{"formula": "HfO2 on Ge(001)", "case": "O atom (bonded to 1 P at 1.69 Å, 1 Ge at 1.93 Å and 1 Hf at 2.30 Å; bonded to the added P; 0.1 Å into the amorphous HfO2 from the interface) at a Ge dangling bond (backed by two Ge and one O) with P in place of the Ge (charge 0; 0.3 Å into the Ge from the interface) in a stack", "xc": "HSE06 ΔSCF", "remark": "atoms' shifts narrowly missed their lab check; one small model of the interface; includes a wider rearrangement of the stack", "core-level O 1s binding-energy shift (relative to the same atom without the defect) [eV]": 0.58}
{"formula": "product complex of the gas-phase ligand exchange Ir(Me-amd)(CO)2 + AlH3 → IrH(CO)2 + AlH2(Me-amd)", "case": "singlet; Me-amd: N,N'-dimethylacetamidinate", "xc": "ωB97X-D3(BJ)", "entropy at 298 K and 1 bar relative to the separated reactants [J/(mol K)]": -166.6, "Ir-Al distance (additional bond between the two reactants) [Å]": 2.45, "Ir-Al Mayer bond order (additional bond between the two reactants)": 0.74, "total Hirshfeld charge on the first reactant's atoms [e]": 0.16}
{"formula": "ZB indium(III) phosphide", "case": "Cᵢ defect, N_defect = 1e20 cm^-3, charge state +2, free-carrier scattering omitted", "xc": "r2SCAN + T-matrix and Boltzmann transport", "remark": "this method missed its lab check on dopants that give free carriers; the defect's scattering is probably a little low", "reduction of the lattice thermal conductivity at 300 K [%]": 77, "added thermal resistivity at 300 K [m K/kW]": 53}
{"formula": "additional titanium atom in the amorphous La₂O₃ matrix", "case": "charge state +4, ground-state site in each structural model, averaged over models", "xc": "r2SCAN meta-GGA", "remark": "a learned potential made the glass", "Bader charge of Ti [e]": 2.25, "net spin moment [μB]": 0.0}
{"formula": "SnO₂(110) (rutile, fluorinated, F coverage 9.3 nm⁻²)", "case": "reaction Sn(C2H5)* + F* + Zn(C2H5)2(g) → Sn(C2H5)2* + ZnF(C2H5)(g) at a top Sn atom (originally bonded to 5 O and 1 F), 1.29 nm^2 surface supercell", "xc": "r2SCAN+rVV10", "remark": "not checked against measurements; a state may be metastable; sensitive to the slab's thickness", "reaction energy of the ligand's uptake [eV]": 2.14}
{"formula": "zircon-type hafnium orthosilicate", "case": "Co_{Hf} defect, ground-state configuration in each charge state", "xc": "DD-r2SCAN", "remark": "the supercell may bias an open shell's anisotropy; not checked against measurements", "lowest principal value of the elastic dipole (positive if it expands the crystal) (charge 0) [eV]": -9.4, "middle principal value of the elastic dipole (positive if it expands the crystal) (charge 0) [eV]": -3.8, "highest principal value of the elastic dipole (positive if it expands the crystal) (charge 0) [eV]": -0.4}
{"formula": "amorphous In-Zn-O with In:Zn = 1:5", "case": "H atom (of a hydroxyl; nearest O at 1.011 and 1.69 Å; its O has Zn at 2.03 Å (which has 4 O), Zn at 2.13 Å (5 O), In at 2.19 Å (5 O)) at interstitial H (charge -1; as a hydroxyl; nearest metals Zn at 2.5 Å, Zn at 2.6 Å, Zn at 2.6 Å, Zn at 2.7 Å and In at 2.7 Å)", "xc": "LAK on r2SCAN geometries", "remark": "such values missed their lab check, which had only other elements; a learned potential made the glass; it may ionize in a larger cell; metals trap two of the electrons, and in HSE06 such forms are almost never as stable as charge +1; includes a lasting rearrangement of the glass", "quadrupole coupling C_Q of ²H [MHz]": 0.169, "field-gradient asymmetry η": 0.03}
{"formula": "Si0.5Ge0.5(100)-(2×1), with one Cl on each dimer atom", "case": "Al atom (in CH3AlCl; bonded to C and Cl, and to 2 Cl of the surface) of reacted AlMe2Cl (split into CH3AlCl2 (with Cl from the slab, on Cl) and CH3 (on Si)), coverage 0.82 per nm²", "xc": "r2SCAN on r2SCAN+rVV10 geometries", "remark": "one random arrangement of the alloy; other products may be lower", "Bader charge of Al (ground state) [e]": 2.33, "Bader charge of Al (with the core hole, counting its charge) [e]": 2.41, "adsorbate's gain of Bader electrons with the core hole (which overstates the charge transfer)": 0.41}
{"formula": "first transition state in the aqueous cleavage of the Si-Si bond of SiF2-Si on an edge of a ten-atom cage cut from silicon and capped with H, as on a (100) face (a cluster model of silicon) by HF2⁻ with NH4⁺", "case": "3 further explicit waters, etchant at 1 mol/L, its parts already together, associative path; at this point: Si-F forms", "xc": "B3LYP-D4/C-PCM", "Si-Si distance (bond to the leaving group) [Å]": 2.343, "magnitude of the imaginary frequency [cm-1]": 106, "Si-F distance (forming bond) [Å]": 2.364, "angle between the forming bond and the bond to the leaving group [degrees]": 84}
{"formula": "first intermediate in the aqueous oxidation of the Si-Ge bond of SiH2(OH)-GeH3 (a cluster model of SiGe) by peracetic acid with HF", "case": "3 further explicit waters, etchant at 1 mol/L, its parts already together, multistep oxidation; at this point: adduct", "xc": "ωB97M-V/SMD//B3LYP-D4", "Si-Ge Wiberg bond order (bond to the leaving group)": 0.97, "intrinsic atomic orbital charge on the central Si [e]": 0.92, "intrinsic atomic orbital charge on the leaving Ge [e]": 0.18, "Si-F Wiberg bond order (new bond)": 0.49}
{"formula": "bare monoclinic HfO2(-111)", "case": "F atom (in CF; bonded to C) of reacted CF2 (split into CF (on Hf and O) and F (on Hf)), coverage 0.76 per nm²", "xc": "r2SCAN ΔSCF on r2SCAN+rVV10 geometries", "remark": "its lab check passed, but had no case like this; other products may be lower", "core-level F 1s binding energy (from the vacuum level of the adsorbate-free surface, calibrated to one measured line) [eV]": 692.20}
{"formula": "low-density a-InGaZnO₄ (ρ = 5.24 g/cm³)", "case": "Ga atom (bonded to 4 O; 3.78 Å from the defect) at an O vacancy with one H 3.7 Å away (charge -1; as H on metal; the missing O was bonded to 1 In and 2 Zn; the metals nearest to the vacant site are In at 1.7 Å, Zn at 1.8 Å, Zn at 1.9 Å, Zn at 2.5 Å and Zn at 3.2 Å)", "xc": "r2SCAN meta-GGA", "remark": "not checked against measurements; a learned potential made the glass; metals trap two of the electrons, and in HSE06 such forms are almost never as stable as charge +1; without the cell's charged background, about 0.2 eV higher per unit of positive charge; with the core hole its sign may differ", "initial-state Ga 1s binding-energy shift (relative to its element's mean in the defect-free film) [eV]": -0.25, "initial-state Ga 1s binding-energy shift (relative to the same atom without the defect) [eV]": -0.04}